At the r2SCAN+rVV10 level, a Mg (10-11)/Sm2O2Se (01-11) junction (remark: this method failed a lab check: work of separation) shows a work of separation W_sep of 0.686 J m-2. At the r2SCAN+rVV10 level, a MgI2 (0001)/SrF2 (111) junction shows a work of separation W_sep of 0.236 J m-2, a smallest cross-interface atomic separation of 3.67 Å and an interfacial dipole shift of -0.137 eV.